Simulation summary

Formula	Space group	System	Theory	Remark	Result
hydroxylated monoclinic ZrO2(-111), with 4.5 bridging OH per nm²	-	surface O atom (bonded to H and Zr, and to Hf of the adsorbate; 0.5 Å above the adsorbate-free surface's top heavy atom) beside intact adsorbed HfF4, coverage 0.75 per nm²	r²SCAN ΔSCF on r²SCAN+rVV10 geometries	its lab check passed, but had no case like this; a bond of the surface opens	core-level O 1s binding energy (from the vacuum level of the adsorbate-free surface, calibrated to one measured line) 536.81 eV; core-level O 1s binding-energy shift (relative to the substrate's own line) 2.15 eV; initial-state part of the O 1s shift (relative to the substrate's own line) 0.85 eV; final-state (screening) part of the O 1s shift (relative to the substrate's own line) 1.30 eV
bare W(110)	-	band of the antisymmetric C-H stretch of CH3 bonded to C (2 modes per cell) at the reacting site after the step EtSH → SEt* + H* (EtSH dissociates at a bond to H), 1.1 nm² cell	r²SCAN+rVV10	the product may have lower forms	mean length of the stretching bonds 1.093 Å; Cartesian force constant between the bond's two atoms (along the bond) 29.9 eV/Å²
Si (silicon)	-	(Bi_{Si}–Pt_{Si}) defect complex, charge 0, spin 1/2, about Cs symmetry, nucleus: Si with 3 Si at 2.34 Å and 1 Bi at 2.62 Å, 4.34 Å from the atom with the most spin, mean of 2 alike	r²SCAN on HSE06 geometries	the ground state is unsure	net spin on the atom (in its Voronoi cell) 0.042 electrons
elementary reaction cyclo[C(CH2CH3)(SiCl2)CHCHCHCH]_ads → cyclo[C(CH2CH3)(SiCl)CHCHCHCH]_ads + Cl_ads over Ni/Si-terminated NiSi(010) (axis setting b < a < c)	-	-	optB88-vdW//rev-vdW-DF2	not checked against measurements	reaction energy (each species adsorbed separately) -0.12 eV
N on O's site in amorphous Ga-Zn oxide (Ga:Zn = 2:1)	-	mean over 6 sites with 3 Ga around the replaced O	DFT-HSE06	a learned potential made the glass; not checked against measurements, and a related check on crystals missed; the RPA puts such levels lower in energy	transition level below conduction band (+1/-1) 1.53 eV
(B, La)-codoped w-AlN with B on 8.33% and La on 8.33% of cation sites	-	cell relaxed to zero stress, single Al40B4La4N48 SQS, all units switched together via the layered hexagonal phase	HSE06 on r²SCAN+rVV10 geometries	-	calculated band gap (at the transition state) 3.22 eV
Ag	Fm-3m	Pt on Ag's site at the coherent twin boundary on (111)	PBEsol on rescaled r²SCAN geometries (VASP)	not checked against measurements	segregation energy (on the site nearest the fault plane, negative if bound) 0.024 eV; segregation energy (on the lowest site near the fault, negative if bound) 0.012 eV
clean InP (110)	-	reaction Ga(C2H5)3(g) → Ga(C2H5)2* + C2H5* (dissociative adsorption; Ga(C2H5)2 goes to the P atom and C2H5 to the In atom) at two top atoms that face each other across a trough (bare In and bare P), 1.47 nm² supercell	RPBE//r²SCAN+rVV10	not checked against measurements	adsorption energy before reaction (negative if bound) 0.10 eV; reaction energy (from the separated reactants to the product) 0.14 eV
c-boron arsenide	-	Ta_{i}, in the lowest-lying minimum on its diffusion path	DFT-PBEsol	not checked against measurements	relaxation volume (charge +1, Fermi level at the valence band top) 23.2 Å³; relaxation volume (charge +1, Fermi level at the conduction band bottom) 22.1 Å³
H3PO4 cleavage of the Si-O bond in Si(CH2CH2CF3)(OH)2-OSiH3, a cluster model of a low-k film or silane monolayer, in aqueous solution	-	3 extra explicit H2O, [etchant] = 1 M, associative pathway	r²SCAN-D4/SMD//B3LYP-D4	this method missed its lab check; a lower path may exist	Gibbs energy barrier at 25 °C (largest rise from the reactants or any minimum reached first) 72.3 kJ/mol; log10 of the Eyring rate per bond in s⁻¹ (25 °C, 1 mol/L of etchant) 0.1
O vacancy near the interface of a Hf0.5Zr0.5O2 and SiO2 bilayer on Si(001), Hf0.5Zr0.5O2 outermost	-	within the amorphous Hf0.5Zr0.5O2 layer, at a distance of 1.7 Å from its first boundary with SiO2 (interface 2), site with 3 nearest-neighbor Hf	DFT-HSE06	one site in one model; not converged with the cell's size; a lower structure may be missing; this method missed its lab check	transition level above valence band of Si (+2/0) 0.68 eV; transition level below conduction band of Si (+2/0) 0.44 eV; transition level above valence band of amorphous SiO2 (+2/0) 4.16 eV; transition level below conduction band of amorphous SiO2 (+2/0) 3.32 eV; transition level above valence band of amorphous Hf0.5Zr0.5O2 (+2/0) 3.81 eV; transition level below conduction band of amorphous Hf0.5Zr0.5O2 (+2/0) 1.50 eV
gaseous Y(NH2)(OEt)2	-	name: amidodiethoxoyttrium	binary-encounter-Bethe (BEB) theory on Hartree-Fock orbitals with an ωB97M-V threshold	not checked against measurements	peak total electron-impact ionization cross section 20.7 Å²; electron energy at the peak of the ionization cross section 80 eV
glassy GeSe	-	one Ar atom, at the transition state in the bottleneck of one simulation cell, centered 2.47 Å from the nearest atom of the unperturbed glass, shortest contact Ar···Se 3.08 Å	r²SCAN+rVV10	a learned potential made the glass; bonds of the glass change; what the saddle joins is unconfirmed; the barrier is only a lower bound for its path; a lower path may be missing	harmonic wavenumber of the guest with the glass held still (highest mode) 190 cm-1; harmonic wavenumber of the guest with the glass held still (2nd highest mode) 120 cm-1
CdS (cadmium sulphide)	P63mc, hexagonal	hexagonal wurtzite, shear plane (0001), shear direction [2-1-10], cell otherwise free to deform	DFT-r2SCAN	-	strain normal to the plane (at 1.4% shear strain) 0.0 %; strain normal to the plane (at 3.5% shear strain) 0.0 %; strain normal to the plane (at 7% shear strain) 0.0 %; strain normal to the plane (at 10.5% shear strain) 0.0 %; strain normal to the plane (at 14% shear strain) 0.0 %; strain normal to the plane (at 17.5% shear strain) 0.0 %
alpha-gallium(III) oxide	-	F_{i}, defects of charge -1 at 1×10²⁰ cm⁻³, no scattering by free electrons or holes, mean over crystal directions	PBEsol (partly with r²SCAN force constants) + T-matrix and Boltzmann transport	the same calculation in r2SCAN missed its lab check on dopants that give free carriers; the defect's scattering is probably a little low	reduction of the lattice thermal conductivity at 300 K 6.8 %; added thermal resistivity at 300 K 4.8 m K/kW
rupture of the Ta–N bond of TaO(OH)2-NHTaO(OH)2 (a molecular model of the oxidised surface of tantalum nitride) by the HF2⁻ anion in water	-	3 extra explicit H2O, [etchant] = 1 M, incoming ligand coordinates to the metal first	PBE0-D3(BJ)/SMD//B3LYP-D4	this method missed its lab check; includes the metal's uptake of water; the metal may hold too few waters; forms with a further bridge, which can be much lower, were left out	Gibbs energy of the product complex relative to the separated reactants (25 °C) -205.9 kJ/mol
m-Hf0.5Zr0.5O2 (space group P21/c) with substitutional Sc at 6.25% of cation sites and Cl at 3.12% of anion sites	-	stress-free, Hf15Zr15Sc2O62Cl2 SQS supercell, one configuration	r²SCAN+rVV10	-	monoclinic angle 98.9 degrees; volume per cation site 34.82 Å³
O_i point defect near the interface of a-HfO2 on a-In2O3	-	charge-dependent bonding (+2: 2 Hf + 1 O, -2: 3 Hf), 2.5 Å within a-HfO2 from interface 1	TASK	one site in one model; one charge is only metastable; includes a wider rearrangement of the stack; the defect moves or rebonds away from this site; not converged with the cell's size; its depth differs with its charge; the same calculation in HSE06 missed its lab check	transition level above valence band of amorphous In2O3 (-1/-2) -0.27 eV
clean surface of Al2O3 in the amorphous phase	-	Zn atom (bonded to 2 C, and to O and Al of the surface) of intact adsorbed ZnEt2, adsorbed at a surface density of 0.90 × 10¹⁴ per cm²	r²SCAN ΔSCF on r²SCAN+rVV10 geometries	its lab check passed, but had no case like this; one small patch, and a learned potential made the glass; its calibration, in a metal, may not carry over; at best metastable, as a reacted form is lower; a bond of the surface opens	core-level Zn 2p3/2 binding energy (from the vacuum level of the adsorbate-free surface, calibrated to one measured line) 1027.50 eV
reaction of Ti(OH)I3 with H2O to form Ti(OH)2I2 and HI in the gas phase	-	-	ωB97X-D3(BJ)	a structure keeps a stray imaginary mode	activation entropy at 298 K and 1 bar (from separated reactants, singlet path) -143.6 J/(mol K); zero-point contribution to the activation enthalpy (from separated reactants, singlet path) -8.4 kJ/mol
amorphous SiO2 on amorphous InGaZnO4	-	In atom (bonded to 5 O at 1.98 to 2.42 Å; 4.8 Å from the defect's centre; 0.6 Å into the amorphous SiO2 from the interface) at an O vacancy with added S (charge +6; 2.8 Å into the amorphous InGaZnO4 from the interface) in a stack	PBEsol ΔSCF on HSE06 geometries	atoms' shifts narrowly missed their lab check; one small model of the interface; includes a wider rearrangement of the stack; an unsure alignment; atoms move off their sites; the passivant doesn't stay bonded at the defect; includes this model's interface dipole	core-level In 3d binding-energy shift (relative to the mean line inside the amorphous InGaZnO4 without the defect) 1.19 eV; initial-state part of the In 3d shift (relative to the mean line inside the amorphous InGaZnO4 without the defect) 0.89 eV; final-state (screening) part of the In 3d shift (relative to the mean line inside the amorphous InGaZnO4 without the defect) 0.30 eV
gas-phase ligand exchange TaH3Cp2 + AlH3 → TaH4Cp + AlH2Cp	-	-	ωB97M-V//ωB97X-D3(BJ)	not checked against measurements; part of the path wasn't followed, so the barrier may be higher	transition-state enthalpy at 298 K (relative to the separated reactants, singlet path, step 1 of 2) 37.1 kJ/mol
initially clean Mo(110) surface with S at a coverage of 10.7 × 10¹⁴ cm⁻²	-	recoil ejection of S from the surface, outermost S atom with 3 S-Mo bonds to the surface, 5.605 eV recoil along the outward surface normal, 0.84 nm² cell, 0 K, single trajectory	r²SCAN molecular dynamics	-	magnetic moment within the S's atomic spheres (at 9.38 fs) 0.00 μB; magnetic moment within the S's atomic spheres (at 21.23 fs) 0.00 μB; magnetic moment within the S's atomic spheres (at 37.96 fs) 0.66 μB; magnetic moment within the S's atomic spheres (at 57.39 fs) 0.89 μB; magnetic moment within the S's atomic spheres (at 87.11 fs) 1.04 μB
amorphous SiO2 surface with an OH density of 4.1 nm⁻²	-	reaction O-H* + O-SiMe2Cl* → (O)2SiMe2* + HCl (later ligand exchange; following O-H* + SiMe2Cl2 → O-SiMe2Cl* + HCl; the grafted Si is bonded to one O of the surface), 1.45 nm² supercell	ωB97M-V//r²SCAN+rVV10	r2SCAN+rVV10 missed its lab check on barriers; one patch of a glass that a learned potential made	activation barrier 1.31 eV; reverse barrier (from the adsorbed products) 1.06 eV